Calculated properties

DFT (PBE) predicts that TaMoN2 (space group P63/mmc) has an average DOS within approximately ±0.2 eV of the Fermi level of 0.277 states/eV per atom, a polycrystalline shear modulus in the Voigt-Reuss-Hill approximation of 239.6 GPa, a Young's modulus (Voigt–Reuss–Hill average) of 581.6 GPa, an elastic stiffness coefficient c11 of 604.4 GPa, an elastic stiffness coefficient c12 of 177.7 GPa and an elastic stiffness coefficient c13 of 182.2 GPa.